compound & symmetry & theory & result \\
\hline
Zn$_{2}$AgLa & Cmcm, #63 & r2SCAN & ρ × λ (worst axis) 19.0 ×10⁻¹⁶ Ω m² \\
Sc$_{6}$BeBr$_{10}$ & P-1, #2 & HSE06 & max abs(m) in Sc atomic spheres 0.20 Bohr magnetons \\
K$_{2}$BiCrSe$_{4}$ & No. 10 & r2SCAN+rVV10 & V/N 26.8 A^3/atom \\
Mn$_{2}$PbAgCl$_{8}$ & P-1, #2 & r2SCAN+U+rVV10 & closest Mn–Cl contact distance 2.46 Å; closest Ag–Cl contact distance 2.60 Å; closest Pb–Cl contact distance 2.82 Å \\
FeMgF$_{4}$ & Cmmm, #65 & r2SCAN+U & hole effective mass along the c axis 4.5 m0 \\
Fe$_{2}$La$_{2}$S$_{5}$ & Cmc2$_{1}$, #36 & r2SCAN & separation of the two highest valence bands in the VBM spin channel 0.42 eV \\
NiLaP$_{2}$ & I-4m2, #119 & r2SCAN & average interband ε₂ between 800 and 2500 nm 19 \\
Cu$_{3}$PtY$_{3}$ & Imm2, #44 & r2SCAN & mean Bader atomic volume of yttrium 16.9 Å^3; mean Bader atomic volume of platinum 26.7 Å^3; mean Bader atomic volume of copper 22.7 Å^3 \\